Calculated properties

Compound & Theory & Remark & Upper limit of log10 k∞ (k∞ in s⁻¹) at 200 °C & Upper limit of log10 k∞ (k∞ in s⁻¹) at 300 °C & Upper limit of log10 k∞ (k∞ in s⁻¹) at 400 °C \\
\hline
gas-phase reaction [IrCl(PF3)2]2 → 2 IrCl(PF3)2 & a collision-limit estimate on ωB97M(2)//PBE0-D3(BJ) & not checked against measurements & -5.7 & -1.3 & 1.9 \\
gas-phase reaction MgCl → Mg + Cl & a collision-limit estimate on ωB97M(2)//PBE0-D3(BJ) & not checked against measurements & -20.0 & -14.1 & -9.9 \\
gas-phase reaction SnCl3(NH2) → SnCl3 + NH2 & a collision-limit estimate on ωB97M-V//PBE0-D3(BJ) & not checked against measurements & -15.1 & -9.3 & -5.3 \\
gas-phase reaction Sn(NMe2)2(OiPr)2 → Sn(NMe2)2(OiPr) + OiPr & a collision-limit estimate on CCSD(T)//PBE0-D3(BJ) & not checked against measurements & -15.8 & -9.4 & -4.9 \\